Calculated properties

DFT-HSE06 predicts that Ag2SiTe3(010) [P2_1/c] (7.3 Å film) has a calculated smallest direct gap of 1.045 eV. DFT (LDA) gives InSeO3F(010) [P2_1/m] (10.2 Å film) a calculated smallest direct gap of 3.252 eV. DFT-HSE06 predicts that KLiBr2(010) [Cmcm] (21.7 Å film) has a calculated smallest direct gap of 5.273 eV. DFT-HSE06 gives Sr2AlGeP(010) [P2_1/m] (4.2 Å film) a calculated smallest direct gap of 0.788 eV. GLLB-SC gives Ba2SeTe(110) [P4/mmm] (10.1 Å film) a calculated smallest direct gap of 3.713 eV. DFT-HSE06 gives Ge6SiC(11-20) [R3m] (7.6 Å film) a calculated smallest direct gap of 0.699 eV. DFT-HSE06 predicts that Bi2AsS2 [C2/m] has a calculated smallest direct gap of 0.780 eV. HSE03 gives Sc2Se3 [P2_1/m] a calculated smallest direct gap of 1.736 eV. Measurements on Sc2Se3 (Fddd) find a band gap of 2.13 eV. DFT-HSE06 gives Ag2ZnF5(110) [Cmcm] (8.0 Å film) a calculated smallest direct gap of 0.256 eV. r2SCAN+SOC gives CsIBr2 [R-3m] a calculated smallest direct gap of 2.346 eV. rev-vdW-DF2 predicts that a free-standing 2D crystal of AlTe [C2/m] (2 layers) has a calculated smallest direct gap of 1.820 eV. HISS+SOC gives Al5P4Sb [I-4] a calculated smallest direct gap of 2.623 eV and a hole mass (harmonic mean over directions) of 0.408 m_e.